Compound & System & Theory & Remark & Result \\
\hline
4H-SiC channel with an a-B2Ba2O5 dielectric & - & dielectric-dependent PBE0 & a learned potential made the glass & calculated band gap of the dielectric 5.953 eV \\
Cm InGa3N4 (010) [wurtzite (11-20)] grown on Pnnm OsP2 (001) & - & r2SCAN+rVV10 with HSE06 band edges & - & barrier height for holes going from the film to the substrate -1.28 eV; barrier height for electrons going from the substrate to the film -0.47 eV \\
amorphous Ta0.7Ca0.3O2.05 on monolayer WS2 & - & DFT (r2SCAN) & a learned potential made the glass; this method failed its lab check & mass density of the insulator 6.231 g cm⁻³; high-frequency dielectric constant of the insulator 3.615 \\
Mo0.25W0.75S2/MoTeS vdW heterojunction & - & r2SCAN+rVV10 with HSE06 band edges & this method failed a lab check: barrier for holes & barrier height for holes going from the bottom layer to the top layer -0.237 eV \\
interface between TiB2 and InAs (110) & - & r2SCAN with HSE06 band edges & this method failed a lab check: a barrier's change between two contacts on one III–V crystal; this method failed a lab check: a barrier's change between two nitrides or other such compounds on Si or Ge & n-type Schottky barrier height -0.43 eV; p-type Schottky barrier height 0.68 eV \\
substitutional Se on the Si site at the TiSi(001)/Si(111) interface & sheet concentration of 1.95×10¹⁴ atoms/cm² & DFT (r2SCAN) & a lone dopant may differ; an idealized interface; this method failed its lab check & n-type SBH modulation by the interfacial dopant, relative to the undoped contact -0.13 eV \\
Pnma TiB(101) on P6/mmm YGa2(10-11) & - & r2SCAN+rVV10 & - & W_sep 3.02 J m⁻²; minimum distance across the interface d_min 2.19 Å; contact potential difference (CPD) -0.06 eV \\
P4/mmm TiAlN2 (001) [rock salt (100)] deposited on P6_3/mmc ZrNi3 (10-10) & - & r2SCAN+rVV10 & - & W_sep 3.51 J m⁻²; minimum distance across the interface d_min 2.02 Å; contact potential difference (CPD) -3.27 eV \\